First-principles data

r²SCAN+U run on La2NiTiO6 (P21/c) finished: average QTAIM atomic volume of La = 17.4 Å³, average QTAIM atomic volume of Ni = 8.5 Å³, average QTAIM atomic volume of Ti = 6.6 Å³, average QTAIM atomic volume of O = 12.0 Å³